Calculated properties

Compound, Symmetry, Case, Theory, Calculated band gap [eV]
Hf3RuCN3, Pm-3m, -, hybrid DFT (HSE06), 0.00
ZrCoBi, F-43m, -2% uniaxial strain along [110], DSH+SOC, 0.75
MgLa2SiO6, R-3, -, r²SCAN50+SOC, 8.70
HfSn2Te6, P-3m1, -, HSE06+D3(BJ), 0.00
MgHg2ZnTe4, R3m, -, TASK, 0.67
Rb3Cu2I5, Immm, -, M05, 4.28
Ge2N2O, Cmc21, -, hybrid DFT (HSE06), 4.45
Fr6Se2IBr, P-6m2, +2% biaxial strain in the (0001) plane, DD-r²SCANH, 3.14